Simulation summary

1. Fe3Mn2(001) surface (C2/m), 8.8 Å film: PBEsol work function 4.12 eV
2. AlCu (R-3m), (10-10) surface, 7.1 Å film: PBEsol work function 4.34 eV
3. NiPdSi2(010) surface (P21/m), 6.8 Å film: PBE work function 4.61 eV
4. MoSi(001) surface (P213), 7.3 Å film: PBEsol work function 4.26 eV
5. AgCrTe2(11-20) surface (R3m), 8.2 Å film: PBE work function 4.76 eV
6. MoN(10-10) surface (P63/mmc), 9.8 Å film: PBE work function 4.49 eV [measured: MoN (phase not stated): work function = 5.33 eV (capacitor top electrode material)]
7. BNi2(101) surface (I4/mcm), 4.8 Å film: PBEsol work function 5.07 eV
8. Ti, (0001) film, about 12 Å thick, with Ta for the outermost Ti: PBEsol work function 3.49 eV
9. HfSiTa(110) surface (Fmmm), 6.7 Å film: WC work function 3.51 eV
10. NiW(110) surface (P4/mmm), 9.3 Å film: r2SCAN work function 4.36 eV
11. CNTaTi(11-20) surface (R3m), 7.7 Å film: PBE work function 3.62 eV
12. FeSi-type OsSi (P213), (001) surface, 9.6 Å film: vdW-DF2 work function 4.93 eV